Computed values

α-quartz SiO2(0001) with 9.7 geminal silanols per nm², one impact of a neutral 25 eV Ar atom, incident along the normal, on a line that passes 1.53 Å from O at the top and 1.77 Å from H 0.1 Å below the top, slab at 0 K, depths below the host's highest atom, negative above it
functional: r²SCAN molecular dynamics
remark: the total energy wasn't well conserved; one trajectory, not a mean
potential energy change ΔV at 1.2 fs along the trajectory: -0.02 eV
potential energy change ΔV at 7.1 fs along the trajectory: 0.09 eV
potential energy change ΔV at 13 fs along the trajectory: 0.88 eV
potential energy change ΔV at 19 fs along the trajectory: 3.22 eV
potential energy change ΔV at 25.3 fs along the trajectory: 5.46 eV
potential energy change ΔV at 32.4 fs along the trajectory: 10.15 eV

TaN (P-6m2), Rh migration by the vacancy mechanism, on Ta's site, paired with a vacancy of Ta, rich limits set by the pure elements or spontaneous vacancies, ignoring other compounds
functional: RPBE on r²SCAN geometries
remark: the same calculation in r2SCAN missed its lab check; diffusion in real samples may be far faster
Ta-rich activation energy for diffusion via equilibrium vacancies: 5.56 eV
N-rich activation energy for diffusion via equilibrium vacancies: 3.67 eV

SiO2 on Si0.75Ge0.25(110) strained to Si, Si dangling bond (backed by three Si, a centre of the Pb family) near the interface, 0.9 Å into the Si0.75Ge0.25 from interface 1, total charge 0, reaction: Si• + NH3 → Si-NH2 + H
functional: LC-ωPBE
remark: one path at one site in one model; the bonds that change differ from those named; the released atom ends up bonded, not free; the products have a lower arrangement; not checked against measurements
reverse barrier: 0.33 eV

amorphous In-Zn oxide (In:Zn = 1:1), Zn atom (bonded to 4 O; 2.87 Å from the defect) at an O vacancy with one H 4.6 Å away (charge -1; as H on metal; the missing O was bonded to 3 In and 1 Zn; the metals nearest to the vacant site are In at 1.7 Å, In at 2.3 Å, In at 2.5 Å, In at 2.5 Å and Zn at 3.5 Å)
functional: DFT-r2SCAN
remark: not checked against measurements; a learned potential made the glass; it may ionize in a larger cell; metals trap two of the electrons, and in HSE06 such forms are almost never as stable as charge +1; without the cell's charged background, about 0.2 eV higher per unit of positive charge; with the core hole its sign may differ
initial-state zinc 1s core-electron binding energy minus its mean value in the film without defects: -0.10 eV
initial-state Zn 1s core-level binding energy shift relative to the same atom in the defect-free structure: -0.07 eV

rhombohedral lanthanum aluminum oxide (R3̄c), complex formed by magnesium on the aluminum site and nitrogen on the oxygen site, in its lowest form at each charge
functional: DFT-HSE06
remark: rough, as the host's stress is far from linear; the supercell may bias an open shell's anisotropy; not checked against measurements
defect level E(+3/+2) − E_v, hydrostatic strain with ΔV/V₀ = -1.5%: 1.237 eV
defect level E(+3/+2) − E_v, hydrostatic strain with ΔV/V₀ = +1.5%: 1.251 eV
ε(+3/+2) − E_VBM at +2% biaxial (001) strain: 0.905 eV
(+3/+2) charge transition level above the VBM at -1% strain under uniaxial stress along [100], most favorable defect orientation: 1.344 eV
(+3/+2) charge transition level above the VBM at +1% strain under uniaxial stress along [100], most favorable defect orientation: 1.246 eV

reaction NiCl* + H* → Ni* + HCl* on Ni/Si-terminated NiSi(010) (axes b < a < c)
functional: harmonic transition-state theory on optB88-vdW//rev-vdW-DF2
remark: the same calculation in rev-vdW-DF2 missed its lab check on barriers; the surface itself rearranges
base-10 logarithm of the per-site forward rate constant in s⁻¹ at 200 °C and unit coverages: -2.7
base-10 logarithm of the per-site forward rate constant in s⁻¹ at 300 °C and unit coverages: 0.2
base-10 logarithm of the per-site forward rate constant in s⁻¹ at 400 °C and unit coverages: 2.2
log10(k_rev/s⁻¹) at 300 °C, per site at unit coverages: 11.0

adlayer of hfac on Al/Cu-terminated θ-CuAl2(101), 1.88 nm² cell, hfac: hexafluoroacetylacetonate
functional: RPBE//rev-vdW-DF2
remark: not checked against measurements; the surface itself rearranges
adlayer energy of formation normalised per adsorbate, 0.5 adsorbates per nm², reference gases H₂O, CH₄, HF and H₂: 10.99 eV
adlayer energy of formation normalised per adsorbate, 2.1 adsorbates per nm², reference gases H₂O, CH₄, HF and H₂: 10.93 eV
adlayer energy of formation normalised per adsorbate, 2.7 adsorbates per nm², reference gases H₂O, CH₄, HF and H₂: 11.26 eV

RhAl (Pm-3m), Ti on Rh's site, rich limits set by the pure elements or spontaneous vacancies, ignoring other compounds
functional: optB86b-vdW on r²SCAN geometries
remark: not checked against measurements
dissolution energy of Ti from bulk Ti (Rh-rich): 2.13 eV
dissolution energy of Ti from bulk Ti (Al-rich): 0.40 eV

clean InP(110), reaction Te(C2H5)2(g) → TeC2H5* + C2H5* (dissociative adsorption; TeC2H5 goes to the In atom and C2H5 to the P atom) at two bonded surface atoms (bare In and bare P), 1.47 nm² cell
functional: r²SCAN+rVV10
change in outward electric dipole moment per cell on forming the activated complex from the unreacted surface: 0.52 e Å
Δμ (outward, per cell), adsorbed products minus pre-step surface: 0.09 e Å

cubic indium sesquioxide, complex formed by aluminum on the indium site and nitrogen on the oxygen site, charge +2, C1 symmetry, local vibrational mode: the 2nd highest of 3 found about its light atoms, shared by the defect's Al and N
functional: DFT-r2SCAN
KE(defect N)/KE(mode): 0.53
KE(defect Al)/KE(mode): 0.36
displacement angle θ relative to ⟨100⟩ (defect N): 19 degrees

Cl transfer to the surface (SiHCl₃* → SiHCl₂* + Cl*) on the Si-terminated (112) slab of tetragonal MoSi₂ with a preadsorbed Mo layer of 19.4 atoms nm⁻², 1.24 nm² cell
functional: RPBE//rev-vdW-DF2
remark: not checked against measurements; an adsorbed state may be short-lived; it may split as it lands; the surface itself rearranges; the layer rearranges into a lower form than its reference; a pose with a barely broken bond is lower
ΔE_r (each adsorbed species calculated separately): -3.24 eV

HCl-modified a-InGaZnO₄ (6.0 HCl per nm² added to the bare surface), recoil ejection of ZnCl from the surface, kick along the outward normal to the group ZnCl as a whole, which has 1 Zn-O and 2 Zn-Cl bonds to the surface and whose Zn lies 1.76 Å below the highest atom, 1.16 nm² cell at 0 K, one trajectory after a recoil of 4.814 eV, the departing fragment being the kicked atoms with any ligands that hung on them, less any that have broken away
functional: r²SCAN molecular dynamics
remark: may be off, as the trajectory didn't conserve energy well; a learned potential made the glass
restoring force on the departing fragment at 17.8 fs: 1.47 eV/Å
restoring force on the departing fragment at 35.8 fs: 1.32 eV/Å
restoring force on the departing fragment at 55.3 fs: 1.33 eV/Å
restoring force on the departing fragment at 79.3 fs: 1.56 eV/Å
restoring force on the departing fragment at 106.3 fs: 1.25 eV/Å
restoring force on the departing fragment at 139.3 fs: 0.77 eV/Å

wurtzite AlN (P63mc), Au on Al's site, charge +2, spin 1, about C3v symmetry, nucleus: Al with 4 N at 1.86 to 1.89 Å, 1.89 Å from the atom with the most spin, mean of 6 alike
functional: r²SCAN on HSE06 geometries
remark: the isotropic part lacks core polarization
isotropic hyperfine parameter a for ²⁷Al: -4.58 MHz
²⁷Al anisotropic hyperfine constant b (A∥ = a + 2b): 0.84 MHz

H₃PO₄-mediated Si–N bond cleavage in the SiF₃-NH₂ cluster model of SiN_x in water, 3 further explicit waters, etchant at 1 mol/L, associative path
functional: ωB97M-V/C-PCM//B3LYP-D4
remark: this method missed its lab check
free energy of intermediate 1 (adduct) at 25 °C with respect to the separated reactants: 11.9 kJ/mol

a-In–Ga–Zn–O with cation ratio In:Ga:Zn = 2:1:3, O atom (bonded to 2 In and 1 Ga; to 2 In, 1 Ga and 1 Zn without the defect; 3.03 Å from the defect) at interstitial H (charge -1; as H on metal; nearest metals Zn at 1.6 Å, Zn at 1.7 Å, Ga at 2.5 Å, Zn at 2.5 Å and Ga at 3.0 Å)
functional: DFT-r2SCAN
remark: such values missed their lab check; a learned potential made the glass; usually not the lowest form at this charge; the sign means little, as η is near 1
¹⁷O quadrupolar coupling constant C_Q: -4.16 MHz
quadrupole asymmetry parameter η: 0.98

rutile titanium(IV) oxide (P4₂/mnm), technetium on the titanium site, charge 0, spin 3/2, about D2h symmetry, nucleus: O with 2 Ti at 1.95 Å and 1 Tc at 2.00 Å, 2.0 Å from the atom with the most spin, mean of 2 alike
functional: r²SCAN on HSE06 geometries
remark: in a test radical the isotropic part was over 25% off the all-electron value
isotropic hyperfine parameter a for ¹⁷O: -0.78 MHz
anisotropic ¹⁷O hyperfine coupling constant b (A∥ = a + 2b): 1.35 MHz